Formula	Case	Method	Remark	Result
hydroxylated anatase TiO₂(001) with 4.7 terminal OH/nm²	etch step *Ti + *OH + HF(g) + NH3(g) → *Ti-F + H2O(g) + NH3(g) (HF turning OH into H2O, with NH3 as the proton's relay), surface unit cell of 1.28 nm²	r2SCAN+rVV10	the saddle covers only a later part of the step	Bader charge of the reacting Ti atom at the transition state 2.40 e; Bader charge of the reacting O atom at the transition state -1.25 e; Bader charge of the reacting F atom at the transition state -0.78 e; Bader charge of the reacting N atom at the transition state -1.14 e
clean (100) surface of TiN	reaction [C5H7O2]* + Zr(NMe2)4 → NMe2* + [C5H7O2]Zr(NMe2)3* (Zr(NMe2)4 = tetrakis(dimethylamido)zirconium) at a full inhibitor layer of acetylacetone (enol) (bound by Hacac → C5H7O2* + ½ H2; 3.4 per nm²), less one molecule per cell,, 1.78 nm² surface unit cell	r2SCAN+rVV10	-	Bader charge of the reacting Ti atom at the transition state 2.00 e; Bader charge of the reacting O atom at the transition state -1.27 e; Bader charge of the reacting Zr atom at the transition state 2.45 e; Bader charge of the reacting N atom at the transition state -1.19 e